Calculated properties

Zn-substituted perovskite BaZrO3 (1 Zn on Ba sites per 8 formula units), stress-free, space group P1, pseudocubic axes a ≤ b ≤ c, single domain at 0 K and fixed strain
functional: r2SCAN+rVV10 with PBEsol's Born charges and ε∞
remark: not checked against measurements; the cell is polar, so this may be a frozen ferroelectric's response
dielectric constant along a between fields of ±1 MV/cm: 34.5
P_ind at 1 MV/cm along the less polarizable of +a and −a: 2.95 μC/cm²
stored energy density at 1 MV/cm along a (stiffer field polarity): 1.46 J/cm³
field-induced polarization along a at 1 MV/cm (softer sense): 2.98 μC/cm²
ESD at 1 MV/cm along a (softer bias polarity): 1.50 J/cm³

the reaction Ir(chd)* → Ir(cyclo[CH2CHCHCHCHCH])* + H* on Ir(211), chd: 1,3-cyclohexadiene
functional: harmonic transition-state theory on RPBE//rev-vdW-DF2
remark: the barrier may be far too high, as the path may not begin at the reactant's lowest pose
log10 k_fwd (s⁻¹) at 200 °C: 9.2
log10 k_fwd (s⁻¹) at 300 °C: 9.8
log10 k_fwd (s⁻¹) at 400 °C: 10.3
log₁₀(k_−1/s⁻¹), reverse step, per site with θ = 1 for each reacting adsorbate, T = 300 °C: 4.7

bare Co(0001), ordered monolayer of the sulfonic acid C6H6O3S (R-SO3H → RSO3* + ½ H2, R = phenyl), 3.81 molecules per nm², 2 per cell
functional: r2SCAN+rVV10 on rev-vdW-DF2 geometries
remark: not checked against measurements; uncertain by about 0.2 μB
Δμ_spin of the ferromagnetic slab (coated − uncoated): 0.3 μB per molecule

reaction Ru(acac)2(CO)2(g) + 2 BH3(g) → Ru(s) + 2 BH2OC(CH3)(CHC(CH3)(O))(g) + 1/3 CHCCHCO(g) + 2/3 HCHO(g) + 1/2 O2(g), acac: acetylacetonate
functional: optB88-vdW//rev-vdW-DF2
remark: this method missed its lab check, putting depositions too far uphill
electronic energy change of the reaction, ΔE: -0.13 eV
reaction free energy ΔG(T = 200 °C, p_i = 1 bar for each gas): -0.39 eV
reaction free energy ΔG(T = 300 °C, p_i = 1 bar for each gas): -0.47 eV
reaction free energy ΔG(T = 400 °C, p_i = 1 bar for each gas): -0.54 eV

reaction Ni(CH2CHCH2)(Cp)* → Ni(cyclo[CCHCHCHCH])(CH2CHCH2)* + H* on Al/Ni-terminated NiAl(110) precovered with 2.1 CH3CH(CH2)CH3 per nm², 0.94 nm² cell
functional: r2SCAN+rVV10//rev-vdW-DF2
remark: the same calculation in rev-vdW-DF2 missed its lab check on clean surfaces' barriers
intrinsic activation energy of the surface step, from the adsorbed reactant: 0.90 eV
E_TS − E(gas-phase reactant): 0.06 eV
transition-state energy relative to that on the clean surface, both referenced to the gas phase: 0.04 eV

O vacancy with added S near the amorphous SiO2/amorphous InGaZnO4 interface (model 2), 0.4 Å into the amorphous SiO2 from interface 1
functional: r²SCAN
remark: one site in one model; includes a wider rearrangement of the stack; the defect moves or rebonds away from this site; not checked against measurements
S binding energy at fixed charge state q = +2 (free-atom reference, positive = bound): 3.45 eV
E_b(S) at E_F = E_V of a-InGaZnO4 (vs. free S atom, E_b > 0 means bound): 3.45 eV

anatase TiO2 (space group I41/amd), Mg on Ti's site, net spin 1 μB at charge +1 and 0 μB at charge 0
functional: DD-r2SCAN
remark: the same atoms are lower as another defect; the host also self-traps holes; from an extrapolated curve; such barriers missed their lab check, and real ones can be far lower
height of the crossing point above the initial-state minimum in the configuration coordinate diagram, hole capture at q = 0: 0.02 eV
hole capture barrier from Marcus theory (initial charge state 0): 0.03 eV

θ-Al2O3 (space group C2/m), N on O's site next to a vacancy of Al, charge -3, spin 1/2, on the Al site with 4 O at a mean 1.77 Å and the O site with 3 Al at a mean 1.83 Å, about Cs symmetry, nucleus: O with 4 Al at 1.78 to 2.06 Å, 2.56 Å from the atom with the most spin
functional: PBEsol on HSE06 geometries
¹⁷O Fermi contact term: -11.2 MHz
electron–nuclear dipolar coupling constant T for ¹⁷O (A∥ = A_iso + 2T): -3.78 MHz
¹⁷O quadrupolar coupling constant C_Q: -0.94 MHz
integrated spin magnetization in the atom's Voronoi volume: 0.022 electrons

amorphous In-Ga oxide (In:Ga = 1:5), metal with the most spin at an O vacancy holding one H (charge 0; with one electron trapped on metals)
functional: HSE06 on r2SCAN geometries
remark: not checked against measurements; a learned potential made the glass; this method's Ga and In couplings were 30 to 70% too small in two measured radicals; the isotropic part lacks core polarization; such forms are almost never the stable ones; some sites may ionize in a larger cell; some sites aren't minima in HSE06; some sites have a separate and much higher structure than the next lower charge's
isotropic ¹¹⁵In hyperfine coupling, mean over 8 sites where that is In: 4544 MHz
isotropic hyperfine coupling constant (hfcc) of indium-115, minimum for the 8 sites in which that atom is indium: 2849 MHz
A_iso(¹¹⁵In) (max. of 8 sites where that metal is In): 6785 MHz
1σ of the isotropic ¹¹⁵In HFC over 8 sites where that metal is In: 1421 MHz

As substituting for Ga near the interface between Al2O3 and As-terminated In0.5Ga0.5As(001), 5.4 Å into the In0.5Ga0.5As from interface 2, the lower As-terminated (001) face of In0.5Ga0.5As against Al2O3, at a site bonded to 4 As
functional: HISS
remark: one site in one model; one charge is only metastable; the same calculation in HSE06 missed its lab check
0/-1 CTL relative to the In0.5Ga0.5As VBM: 1.20 eV

monoclinic HfO2 (space group P2_1/c), Zr substitutional on Hf adjacent to a F substitutional on O, in its lowest form at each charge
functional: DD-r2SCAN
remark: not checked against measurements
charge-state +1 relaxation volume, Fermi level pinned to the valence band edge: 0.1 Å^3
defect relaxation volume in charge state +1 at E_F = E_CBM: 1.3 Å^3
dE_f/dε_∥ ((001) biaxial strain, tension positive, charge state +1, E_F = E_VBM): 1 meV/%
dE^f/dε under [100] uniaxial tension, charge state +1, E_F = E_V: 31 meV/%

Mo (space group Im-3m), dissolved Y
functional: r²SCAN
remark: this method missed its lab check on differences between solutes
activation energy for vacancy-mediated diffusion at equilibrium, referenced to the most stable site: 4.18 eV